Simulation summary

[transition-state theory on RPBE//r2SCAN+rVV10] α-cristobalite SiO2(101) surface with 4.9 single silanol groups/nm², reaction OH* + phenol → OPh* + H2O (surface group's replacement), cell area 1.63 nm² (remark: not checked against measurements): log10(k/s⁻¹) from the adsorbed state at 300 °C = -3.5